PBE predicts that orthorhombic AgCuO$_4$ (space group No. 74) (uniaxially strained by -1% along [010]) has a magnetization M of 0.0 μB/atom.
GW (G0W0@PBE) gives Hf3TiO8 (space group P-43m) a calculated energy band gap of 5.5 eV.
r2SCAN predicts that cubic Al$_3$As$_4$In (space group No. 215) (uniaxially strained by +0.5% along [110]) has a calculated lowest direct band-gap energy E$_{dir}$ of 1.853 eV.
r2SCAN gives monoclinic Nb$_3$Si$_4$Zr (space group No. 6) (under 2 GPa) an average volume per atom of 16 Å^3/atom.
GFN1-xTB (tight binding) gives trigonal S$_7$SeW$_4$ (space group No. 156) (+3.6% shear deformation between [1$\bar{1}$00] and [0001]) a m$_e$* of 0.60 m_0.
PET-OMAD-S (machine-learned potential) gives monoclinic LuMg$_8$Rb$_2$Sb$_8$Y (space group No. 12) (+2% biaxial strain parallel to (001), zero out-of-plane strain) a strain energy per atom of 6.487 meV per atom and a mean biaxial stress (tension positive) of 1.720 GPa.
MACE-MPA-0 (machine-learned potential) gives rhombohedral MgNiO$_2$ (space group No. 166) (+2.4% biaxial strain parallel to (0001), zero out-of-plane strain) a strain energy per atom of 14.62 meV per atom and a mean biaxial stress (tension positive) of 9.694 GPa.
LDA gives cubic TiZn$_2$ (space group No. 227) a near-Fermi-level density of states (DOS, window half-width ≈ 0.2 eV) of 0.928 states/eV per atom, a spin polarization near the Fermi level of -40.53 %, a G$_{Hill}$ of 93.10 GPa, a Hill-averaged Young's modulus of 231.4 GPa, an elastic tensor component C$_{11}$ of 269.2 GPa and an elastic tensor component C$_{12}$ of 90.53 GPa.
GFN1-xTB (tight binding) gives SnSi3Ge4 (space group Pmm2) a calculated lowest direct band-gap energy E$_{dir}$ of 0.423 eV.
r2SCAN gives orthorhombic Al$_2$InP$_3$ (space group No. 25) (+3% strain along [010], no Poisson relaxation) a mean distance to the closest neighbouring atom of 2.422 Å, a minimum distance from P to its nearest neighbors of 2.380 Å and a longest center-to-vertex distance in the P coordination polyhedron of 2.575 Å.
r2SCAN+D3(BJ) gives a two-dimensional structure of Bi$_4$Sb$_2$Te$_9$ (remark: doubtful) a CBM depth below vacuum of 4.2 eV.
LDA predicts that trigonal Cd$_4$SSe$_2$Te (space group No. 156) (remark: doubtful: it includes the strain energy of another functional's geometry) has an E$_f$ of -0.5 eV/atom.
PBE gives InGa3Sb4 (space group R3m) (remark: doubtful) a G$_{Hill}$ of 22.12 GPa, a Hill-averaged Young's modulus of 56.41 GPa, an elastic tensor component C$_{11}$ of 70.71 GPa, an elastic tensor component C$_{12}$ of 29.68 GPa, an elastic tensor component C$_{13}$ of 22.40 GPa and an elastic tensor component C$_{33}$ of 85.73 GPa.
PBEsol predicts that monoclinic HgPb$_2$S$_4$Zn (space group No. 8) has a harmonic average of the effective mass of holes over crystal directions of 1.051 m_0.
vdW-DF predicts that HgZn3S2Se2 (space group Cm) has a m$_e$* of 0.10 m_0.
PW91 predicts that orthorhombic CuTa (space group No. 65) (cell parameters taken from TaAg) has a calculated energy band gap of 0.0 eV.